DFT results

BaScThZrN4 in P2/m, #10
functional: r2SCAN meta-GGA
density: 7.67 g/cm3
energy relative to competing phases: 257 meV/atom
atomisation energy per atom: 6.12 eV/atom
total density of states (TDOS) at EF: 0.19 per eV per atom